DFT results

crystal & space group & method & result \\
\hline
trigonal YAgSe₂ & P-3m1 & LDA & C13 54.32 GPa; C33 133.2 GPa; C44 21.33 GPa; Poisson's ratio ν_H in the Hill approximation 0.340; polycrystalline longitudinal sound velocity 4.144 km/s; v_t (polycrystal) 2.039 km/s \\
tetragonal WCuAl₂ & I4/mmm & HSE06 & C13 128.3 GPa; C33 207.8 GPa; C44 70.20 GPa; Poisson's ratio ν_H in the Hill approximation 0.326; polycrystalline longitudinal sound velocity 5.359 km/s; v_t (polycrystal) 2.724 km/s \\
rhombohedral Ni₄Ag & R-3m & PBEsol & C13 114.6 GPa; C33 329.9 GPa; C44 62.27 GPa; largest local spin magnetic moment μ_spin 0.685 μB; Poisson's ratio ν_H in the Hill approximation 0.325; polycrystalline longitudinal sound velocity 5.528 km/s \\
Mo3PtSe8 & R-3 & PBEsol & C13 87.71 GPa; C33 210.8 GPa; C44 73.03 GPa; largest local spin magnetic moment μ_spin 1.017 μB; Poisson's ratio ν_H in the Hill approximation 0.290; polycrystalline longitudinal sound velocity 5.090 km/s \\
tetragonal PoGa₂Te₄ & I4/m & PBEsol & C13 9.60 GPa; C33 63.57 GPa; C44 17.11 GPa; Poisson's ratio ν_H in the Hill approximation 0.164; polycrystalline longitudinal sound velocity 2.668 km/s; v_t (polycrystal) 1.692 km/s \\
Ga5AlP2As4 & R3 & PBEsol & C13 32.83 GPa; C33 163.9 GPa; C44 36.18 GPa; Poisson's ratio ν_H in the Hill approximation 0.251; empirically estimated Vickers hardness 6.729 GPa; polycrystalline longitudinal sound velocity 5.351 km/s \\
BaPdP & P-6m2 & PBEsol & C13 41.16 GPa; C33 111.9 GPa; C44 28.45 GPa; Drude plasma energy ħω_p averaged over directions 4.423 eV; Drude ħω_p (ab-plane component) 5.356 eV; free-carrier plasma energy in the c direction 1.155 eV \\
hexagonal Be₂Nb & P6/mmm & PBEsol & C13 128.3 GPa; C33 284.1 GPa; C44 181.2 GPa; Drude plasma energy ħω_p averaged over directions 4.721 eV; Drude ħω_p (ab-plane component) 3.254 eV; free-carrier plasma energy in the c direction 6.760 eV \\